Calculated properties

tetragonal ZnGa₂Po₄ in No. 111 / DFT-HSE06 / calculated energy gap 0.50 eV